DFT results

r2SCAN+rVV10 gives a Sb atom (in C2H5OSb; bonded to O, and to 2 O of the surface) of the adsorbed product of the step O-H* + O-Sb(OEt)2* → (O)2Sb(OEt)* + EtOH (earlier: Sb(OEt)3 binds at O-H and loses OEt as EtOH) on amorphous SiO2 with 4.1 OH groups/nm² (surface concentration Γ = 0.69 nm⁻²) (remark: one small patch, and a learned potential made the glass; the surface is metastable, as it has a lower form; the product may have lower forms) a bond length Sb-O of 1.93 Å, a shortest bond length Sb-O (to the surface) of 1.97 Å, a longest bond length Sb-O (to the surface) of 2.00 Å and a height above the adsorbate-free surface's top heavy atom of 0.4 Å.